Computed values

## LaYAg2Sn2 [No. 156], (10-10) surface, terminated by Ag (out of AgSn) over AgSn
DFT-r2SCAN results
work function: 4.0 eV

## MgRh4 [No. 87], (110) surface, terminated by Rh over Rh and Rh
DFT-r2SCAN results
work function: 4.6 eV

## zinc-blende SnGe, (100) surface, terminated by Ge over Sn
DFT-r2SCAN results
work function: 4.6 eV

## Mg3Mo2Al18 [No. 227], (110) surface, terminated by half a plane of Al over half a plane of MgMo, 2 Al, 2 Al, half a plane of Al and Mg2MoAl4
DFT-r2SCAN results
work function: 4.3 eV

## NaPt3B [P6/mmm], (0001) surface, ending in Na over 3 Pt
DFT-r2SCAN results
work function: 3.1 eV

## CdSnGeAsP [No. 1], (01-2) surface, terminated by As over P
DFT-r2SCAN results
work function: 5.2 eV

## La4Bi3 [No. 220], (211) surface, terminated by half a plane of La over La and Bi
r2SCAN+rVV10 results
work function: 2.8 eV

## Mg4RhCu [No. 97], (110) surface, terminated by Mg over RhCu
DFT-r2SCAN results
work function: 3.9 eV

## RuSbAs [No. 31], (011) surface, terminated by As over As and Ru
DFT-r2SCAN results
work function: 4.6 eV

## double perovskite Ba2CaOsO6, (111) surface, terminated by Ca over Ba
DFT-r2SCAN results
work function: 1.6 eV

## Hf4CuP [P4/mcc], (001) surface, ending in 4 Hf over CuP
DFT-r2SCAN results
work function: 4.1 eV

## ThGeSe [No. 139], (103) surface, terminated by half a plane of Ge over Se
DFT-r2SCAN results
work function: 4.1 eV